Calculated properties

Formula; Symmetry; System; Functional; Remark; Formation enthalpy [eV]
TlCrC2O6; R-3; neutral Cr interstitial, 30-atom cell, from the pure elements; r2SCAN+rVV10; -; 2.65
orthorhombic VTi2Ge6; C222, #21; neutral titanium vacancy, relative to the pure elements, supercell of 36 atoms; MACE-MPA-0 (machine-learned potential); -; 2.47
Sn4TeS7; -; neutral sulfur vacancy (site 3 of 3) in a sheet, relative to the pure elements, supercell of 36 atoms; r2SCAN+D3(BJ); doubtful: it includes the strain energy of another functional's geometry; 2.79
monoclinic SnAg2Sb; P21/m, #11; neutral tin-on-silver antisite (site 2 of 2), relative to the pure elements, supercell of 32 atoms; rev-vdW-DF2; doubtful: it includes the strain energy of another functional's geometry; 0.13
monoclinic NbTa11; C2/m, #12; neutral tantalum vacancy (site 2 of 5), Ta-rich case, periodic cell with 36 atoms; DFT-PBEsol; -; 3.28
trigonal ZrHfSe2Te2; P3m1, #156; neutral tellurium-on-selenium antisite (site 2 of 4), relative to the pure elements, supercell of 48 atoms; SevenNet-0 (machine-learned potential); doubtful: it includes the strain energy of another functional's geometry; 0.69
trigonal Ti2N; P-3m1, #164; neutral titanium vacancy, N-rich case, periodic cell with 27 atoms; r2SCAN+rVV10; -; 1.80
ZrTa2Ir9; P4/mmm; neutral Ta vacancy, 24-atom cell, from the pure elements; DFT-HSE06; doubtful: it includes the strain energy of another functional's geometry; 6.94
monoclinic Bi4Rh; C2/m, #12; neutral bismuth vacancy, Rh-rich case, periodic cell with 30 atoms; DFT-HSE06; doubtful: it includes the strain energy of another functional's geometry; 0.44
monoclinic AlGa6N7; Cm, #8; neutral nitrogen vacancy (site 3 of 7), relative to the pure elements, supercell of 28 atoms; DFT-PBEsol; -; 4.06
triclinic Nb5S2; P-1, #2; neutral niobium vacancy (4-fold site), S-rich case, periodic cell with 28 atoms; MACE-MPA-0 (machine-learned potential); -; 0.21
triclinic Mo3TiSe3Te5; P1, #1; neutral tellurium vacancy (site 1 of 5), relative to the pure elements, supercell of 24 atoms; SOGGA11; doubtful: it includes the strain energy of another functional's geometry; 2.49